Computed values

We ran r²SCAN on CdGa2O2 in P21/c and found that its E_f is -1.3 eV/atom.
When Ru3VSi2 in P-3m1, No. 164 is calculated with r²SCAN (remark: the magnetic order is undecided), the site magnetic moment (max.) is 0.96 Bohr magnetons, the magnetic polarization J is 0.15 T, the unsigned degree of spin polarisation at EF is 100 % and the energy change from FM to the most stable non-FM ordering is 0.0 meV per magnetic atom.
When HfCaO in F-43m, No. 216 is calculated with r²SCAN, the magnetization M is 0.0 μ_B/atom.
We ran r²SCAN on the (111) surface of MnFe2Ru in P4/mmm and found that its surface formation energy is 2.3 J/m².
When Be11Fe6Ce2 in R-3m, No. 166 (compare: mixture) is calculated with RPBE, the volume calculated with the RPBE functional is 11.29 Å³/atom, the formation energy computed using the RPBE functional is -0.090 eV/atom and the maximum local magnetic moment (RPBE) is 1.63 Bohr magnetons.
When SnMg2GeO6 in R3, No. 146 (spin-unpolarized) is calculated with r2SCAN+U+rVV10, the calculated band gap is 4.0 eV.
We ran r2SCAN+U on FeNi2SbO6 in R3, No. 146 and found that its magnetization M is 0.0 μ_B/atom.
When Cu2Au2O5 in I41/a is calculated with r2SCAN+U, the mean atomic volume is 12 Å³/atom.
When InBiO3 in P-1, No. 2 is calculated with r²SCAN, the density ρ is 8.39 g cm⁻³, the energy above the convex hull of competing phases is 23 meV per atom and the E_coh is 4.19 eV/atom.
We ran r²SCAN on TaRhZn in P4/nmm and found that its density ρ is 12.79 g cm⁻³, its energy above the convex hull of competing phases is 138 meV per atom, its E_coh is 5.30 eV/atom and its Fermi-level density of states is 0.61 per eV per atom.
When Ge3MoO6 in R-3, No. 148 is calculated with r2SCAN+U, the mean atomic volume is 14 Å³/atom.
We ran r²SCAN on TaBF8 in C2/m, No. 12 and found that its mean atomic volume is 16 Å³/atom.